Computed values

Formula, Case, Functional, Remark, Result
the reaction SiH3CH3* → SiH2CH3* + H* on Si-terminated C54-TiSi2(111) precovered with 15.4 F per nm², 1.36 nm² cell, rev-vdW-DF2, "the layer has a lower arrangement that the search missed; the surface itself rearranges; counts from the reactant's rearranged layer; the top may be too high, as its layer is in a higher form than the reactant's; may include a further rebuilding of the surface", Si-H separation at the saddle point for the dissociating bond 1.95 Å; magnitude of the imaginary frequency at the transition state in the rigid-slab approximation 203 1/cm; Bader charge on the adsorbate in the transition state (net) -0.07 e; ΔZPE‡ (forward) -0.02 eV
reaction Si3H8* → SiH3SiHSiH3* + H* on Si-terminated PtSi(011) (axes b < a < c) precovered with 4.4 PF3 per nm², supercell area of 1.58 nm², rev-vdW-DF2, the layer has a lower arrangement that the search missed; the search may have missed a lower arrangement of the layer, Si-H separation at the saddle point for the dissociating bond 1.68 Å; magnitude of the imaginary frequency at the transition state in the rigid-slab approximation 199 1/cm; Bader charge on the adsorbate in the transition state (net) -0.01 e; ΔZPE‡ (forward) -0.05 eV
SiH3Cl* → SiH2Cl* + H* over Si-terminated Mo3Si(110) in the presence of 3.0 CO per nm², supercell area of 1.35 nm², rev-vdW-DF2, -, Si-H separation at the saddle point for the dissociating bond 2.31 Å; magnitude of the imaginary frequency at the transition state in the rigid-slab approximation 406 1/cm; Bader charge on the adsorbate in the transition state (net) -0.53 e; ΔZPE‡ (forward) -0.07 eV
the reaction SiH2I2* → SiHI2* + H* on Si-terminated NiSi2(111) precovered with 5.2 CH2CHCH2 per nm², 1.15 nm² cell, rev-vdW-DF2, "the layer has a lower arrangement that the search missed; the surface itself rearranges; the search may have missed a lower arrangement of the layer; the barrier may be too low, as DFT didn't follow the whole path", Si-H separation at the saddle point for the dissociating bond 2.07 Å; magnitude of the imaginary frequency at the transition state in the rigid-slab approximation 440 1/cm; Bader charge on the adsorbate in the transition state (net) -0.50 e; ΔZPE‡ (forward) -0.13 eV
the reaction SiH3CH3* → SiH2CH3* + H* on Ni/Si-terminated NiSi(111) precovered with 1.9 Me-amd per nm², "1.54 nm² cell, Me-amd: N,N'-dimethylacetamidinate", rev-vdW-DF2, the search may have missed a lower arrangement of the layer, Si-H separation at the saddle point for the dissociating bond 1.59 Å; magnitude of the imaginary frequency at the transition state in the rigid-slab approximation 109 1/cm; Bader charge on the adsorbate in the transition state (net) -0.08 e; ΔZPE‡ (forward) -0.02 eV
the reaction SiH3N(CH3)2* → SiH2N(CH3)2* + H* on Si-terminated CoSi2(111) precovered with 3.4 acac per nm², "1.49 nm² cell, acac: acetylacetonate", rev-vdW-DF2, "the layer has a lower arrangement that the search missed; the surface itself rearranges; counts from the reactant's rearranged layer; the top may be too high, as its layer is in a higher form than the reactant's", Si-H separation at the saddle point for the dissociating bond 2.81 Å; magnitude of the imaginary frequency at the transition state in the rigid-slab approximation 742 1/cm; Bader charge on the adsorbate in the transition state (net) -0.58 e; ΔZPE‡ (forward) 0.01 eV
cleavage of Si2H6* into SiH3SiH2* + H* on a tetragonal MoSi2(112) slab terminated by Si and pre-covered by 4.0 PF3 per nm², supercell area of 1.24 nm², rev-vdW-DF2, "the layer has a lower arrangement that the search missed; the surface itself rearranges; counts from the reactant's rearranged layer; the top may be too high, as its layer is in a higher form than the reactant's; the search may have missed a lower arrangement of the layer", Si-H separation at the saddle point for the dissociating bond 1.66 Å; magnitude of the imaginary frequency at the transition state in the rigid-slab approximation 137 1/cm; Bader charge on the adsorbate in the transition state (net) -0.12 e; ΔZPE‡ (forward) -0.04 eV
elementary step SiH4* → SiH3* + H* on the Si-terminated (210) surface of HfSi (cell with b < c < a), -, rev-vdW-DF2, -, Si-H separation at the saddle point for the dissociating bond 1.89 Å; magnitude of the imaginary frequency at the transition state in the rigid-slab approximation 439 1/cm; Bader charge on the adsorbate in the transition state (net) -0.77 e; ΔZPE‡ (forward) -0.08 eV
the reaction cyclo[C(CF3)CHC(CF3)OSiHO]* → cyclo[C(CF3)CHC(CF3)OSiO]* + H* on Cu(111), -, rev-vdW-DF2, -, Si-H separation at the saddle point for the dissociating bond 2.08 Å; magnitude of the imaginary frequency at the transition state in the rigid-slab approximation 508 1/cm; Bader charge on the adsorbate in the transition state (net) -0.13 e; ΔZPE‡ (forward) -0.10 eV
the reaction SiH4* → SiH3* + H* on Ru(0001) precovered with 3.1 Me-amd per nm², "1.59 nm² cell, Me-amd: N,N'-dimethylacetamidinate", rev-vdW-DF2, -, Si-H separation at the saddle point for the dissociating bond 2.02 Å; magnitude of the imaginary frequency at the transition state in the rigid-slab approximation 215 1/cm; Bader charge on the adsorbate in the transition state (net) 0.12 e; ΔZPE‡ (forward) -0.02 eV
the reaction SiH4* + F* → SiH3* + HF* on Si-terminated IrSi(011) (axes b < a < c) precovered with 5.1 F per nm², 1.57 nm² cell, rev-vdW-DF2, "the barrier may be too high, as the path starts above the reactants' lowest state; DFT didn't follow the whole path", "Si-H separation at the saddle point for the dissociating bond 2.15 Å; dTS(H-F), forming bond 1.33 Å; magnitude of the imaginary frequency at the transition state in the rigid-slab approximation 921 1/cm; Bader charge on the adsorbate in the transition state (net) 0.09 e; ΔZPE‡ (forward) -0.06 eV"
elementary step SiH4* → SiH3* + H* on the Si termination of NbSi2(10-12) at 5.2 nm⁻² I precoverage, supercell area of 1.53 nm², rev-vdW-DF2, "the surface itself rearranges; the layer rearranges into a higher form than its reference, and a lower one may exist", Si-H separation at the saddle point for the dissociating bond 1.98 Å; magnitude of the imaginary frequency at the transition state in the rigid-slab approximation 332 1/cm; Bader charge on the adsorbate in the transition state (net) -0.54 e; ΔZPE‡ (forward) -0.03 eV